Calculated properties

Task: estimate the r2SCAN+rVV10 result for Bi2Sn6Ru (No. 189).
Answer: mean net atomic charge of Ru from Bader analysis -0.88 e, mean net atomic charge of Sn from Bader analysis 0.16 e and mean net atomic charge of Bi from Bader analysis -0.03 e

Q: What does r2SCAN+rVV10 give for Bi6Al2Sr5 (No. 55)?
A: The mean net atomic charge of Sr from Bader analysis is 1.38 e, the mean net atomic charge of Al from Bader analysis is 1.15 e and the mean net atomic charge of Bi from Bader analysis is -1.54 e.